According to r²SCAN, Nb-doped β-Ga$_{2}$O$_{3}$ (C2/m, 2.5% of Ga sites substituted, 9.5×10²⁰ cm⁻³) (periodic array of neutral dopants, site beside 6 O, at the undoped r2SCAN lattice, site symmetry m, no spin-orbit coupling) (remark: not checked against measurements; dopant states pin the Fermi level, so the carrier count is an estimate) has a calculated mean height above the valence band edge of the majority-spin impurity band in the forbidden gap of 2.89 eV, a calculated bottom of the majority-spin impurity band in the band gap, measured from the valence band maximum of 2.87 eV, a calculated energy from the top of the valence band to the top of the majority-spin impurity band within the bandgap of 2.90 eV, an occupancy of the majority-spin in-gap impurity band of 100 %, a proportion of the impurity-induced majority-spin gap states residing on niobium of 79 % and an in-gap IB weight on the NN atoms of Nb (majority spin, ↑) of 9 %.

At the LDA level, HfO$_{2}$ in space group Pca2₁ (No. 29) ((101) film at +1% biaxial strain) (remark: not checked against measurements) shows an a lattice parameter of 5.185 angstrom, a b-axis length of 5.027 angstrom and a c lattice parameter of 5.002 angstrom.